| formula | symmetry | system | theory | mean net Bader charge of 2 oxygen atoms located 2.2 Å from the center of the defect (algebraically lower of 2 site types there) [e] | Bader charge of one O atom 2.2 Å from the defect center (higher value of the 2 types at that distance) [e] | Bader atomic charge at a single Si site (distance to defect centre: 2.7 Å) [e] | Bader atomic charge at a single Si site (distance to defect centre: 3.1 Å) [e] | Bader atomic charge at a single Si site (distance to defect centre: 3.3 Å) [e] | Bader atomic charge at a single O site (distance to defect centre: 3.4 Å) [e] |
|---|---|---|---|---|---|---|---|---|---|
| α-quartz SiO2 | P3221 | As on Si's site next to S on O's site, charge -1 | r2SCAN | -1.48 | -1.42 | 3.10 | 3.21 | 3.22 | -1.61 |